Computed values

crystal & system & method & remark & result \\
\hline
(101)-oriented alpha-cristobalite SiO$_{2}$ with 4.9 Q3 Si-OH surface sites per nm² & band of the O-H stretch of hydrogen-bonded OH bonded to Si (one mode per cell) at the reacting site before the step O-HfCl3* + MeOH → O-HfCl2(OMe)* + HCl (earlier: HfCl4 binds at O-H and loses Cl as HCl), 1.6 nm² cell & rev-vdW-DF2 & such values missed their lab check in r2SCAN+rVV10 & harmonic frequency 3487 cm⁻¹ \\
β-Ga$_{2}$O$_{3}$ & complex of a magnesium-on-gallium substitution and a zinc-on-gallium substitution, charge 0, spin 1, on the Ga site with 4 O at a mean 1.84 Å and the Ga site with 6 O at a mean 2.00 Å, about C1 symmetry, nucleus: Mg with 6 O at 2.01 to 2.13 Å, part of the defect, 2.07 Å from the atom with the most spin & DD-PBE0 on HSE06 geometries & the ground state is unsure & ²⁵Mg nuclear quadrupole coupling constant -4.44 MHz; Voronoi atomic spin population ρ -0.004 electrons \\
the gas-phase abstraction SiCl(CH3)3 + F → SiCl(CH2)(CH3)2 + HF & - & r2SCAN-D4 on a saddle from the learned potential OrbMol-v2 & not checked against measurements; DFT didn't confirm this saddle & electronic energy of the doublet transition state relative to the separated reactants -8.7 kJ/mol \\
amorphous oxide with a metal composition of In:Ga:Zn = 1:2:1 & O atom (bonded to 2 In, 1 Ga and 1 Zn at 1.85 to 2.33 Å), defect-free, quenched sample 8 & r2SCAN with semicore states & such values missed their lab check; a learned potential made the glass; the sign means little, as η is near 1 & ¹⁷O C_Q -2.05 MHz \\